Simulation summary

When CaYPd6 (P-6m2, hexagonal) is calculated with TM, the electronic DOS in a window of about ±0.4 eV centered on the Fermi energy is 0.749 states/eV per atom. We ran DFT-LDA on neutral Cu_i in In3As2Sb (P-3m1, trigonal) (24-atom cell) and found that its electronic DOS in a window of about ±0.4 eV centered on the Fermi energy is 0.440 states/eV per atom. We ran r2SCAN meta-GGA on S_N (3-fold site) in a sheet of ditungsten trinitride (1 in 21) and found that its electronic DOS in a window of about ±0.4 eV centered on the Fermi energy is 0.286 states/eV per atom. We ran HSE06 hybrid DFT on Cr_In in Ni3In (P6_3/mmc, hexagonal) (1 in 6) (remark: doubtful: the cell isn't fully relaxed) and found that its electronic DOS in a window of about ±0.4 eV centered on the Fermi energy is 0.287 states/eV per atom, its spin polarization near the Fermi level is -5.83 %, its net spin magnetisation per cell is 16.76 Bohr magnetons and its maximum local spin moment is 3.560 Bohr magnetons. We ran HSE06 hybrid DFT on Li_Cu in HfCuSn (P31m, trigonal) (1 in 9) and found that its electronic DOS in a window of about ±0.4 eV centered on the Fermi energy is 0.338 states/eV per atom. When Zr substituting for Hf (6-fold site) in Hf10VSnSb4 (C2) (1 in 20) is calculated with r²SCAN+SOC, the electronic DOS in a window of about ±0.4 eV centered on the Fermi energy is 0.729 states/eV per atom. We ran r2SCAN meta-GGA on neutral Vac_Mo (site 6 of 6) in TiNbMo14 (Cmmm, orthorhombic) (32-atom cell) and found that its electronic DOS in a window of about ±0.4 eV centered on the Fermi energy is 0.605 states/eV per atom. When Pt5SSe8Te (P3m1, trigonal) is calculated with MS-PBEl, the electronic DOS in a window of about ±0.4 eV centered on the Fermi energy is 0.252 states/eV per atom. We ran r²SCAN+SOC on Sb substituting for Si in IrPtSi4 (Fddd) (1 in 16) and found that its electronic DOS in a window of about ±0.4 eV centered on the Fermi energy is 0.182 states/eV per atom. When Ta_Y (11-fold site) in Y6NiSb2 (P-62m, hexagonal) (1 in 18) is calculated with HSE06 hybrid DFT, the electronic DOS in a window of about ±0.4 eV centered on the Fermi energy is 0.538 states/eV per atom, the spin polarization near the Fermi level is 17.02 % and the maximum local spin moment is 0.779 Bohr magnetons. When neutral Vac_S in Rh3InPbS2 (R-3m, rhombohedral) (28-atom cell) is calculated with GGA-PBEsol, the electronic DOS in a window of about ±0.4 eV centered on the Fermi energy is 0.409 states/eV per atom. When Si8Ge5Sn3 (P1, triclinic) is calculated with r2SCAN meta-GGA, the electronic DOS in a window of about ±0.4 eV centered on the Fermi energy is 0.081 states/eV per atom.